First-principles data

crystal & symmetry & system & functional & remark & result & observed \\
\hline
Co2P & P-6 & (001) surface & r²SCAN & - & surface formation energy 2.0 J m⁻² & - \\
Nb₃Be₃B & Fd3̄m & - & r²SCAN & - & calculated energy gap 0.0 eV & - \\
Ho5BiTe5 & C2/m & - & r²SCAN+rVV10 & - & bulk elastic modulus 56 GPa & - \\
Ca₂TiIrO₆ & P2₁/c & - & r²SCAN & - & cell volume per atom 11 A^3/atom & - \\
ThNi2In & Fm-3m & - & r²SCAN & - & net spin moment 0.0 μ_B/atom & - \\
BaSm₂O₄ & Pnma & - & r²SCAN & - & cell volume per atom 17 A^3/atom & - \\
NaNb₂TeSe₃ & P3m1 & - & r²SCAN+rVV10 & - & formation energy from the elements -1.0 eV atom⁻¹ & - \\
rock-salt indium phosphide & - & interstitial magnesium atom & r²SCAN & sensitive to the k-mesh & binding energy E_b of one inserted Mg atom 0.29 eV; insertion voltage for a single Mg atom 0.14 V & - \\
zinc telluride (ZnTe) & P6₃mc & - & HSE06 & - & calculated energy gap 2.3 eV & ZnTe (phase not stated): band gap = 2.26 eV (300 K, direct; zincblende and wurtzite not distinguished) \\
VW₁₇Se₃₆ & P6̄m2 & - & HSE06+D3 & - & calculated energy gap 0.0 eV & - \\
La₃AlO₆ & Cmc2₁ & ion: O, by: vacancy, directions: 1 & r²SCAN (on a learned potential's structures, which DFT didn't relax again where its forces were small, with any size correction from that potential's own relaxations) & - & O vacancy migration barrier along the lowest-energy path 0.65 eV & - \\
Ag3AuCd & P21/m & (102) surface & r²SCAN & - & E_vac − E_F 4.5 eV & - \\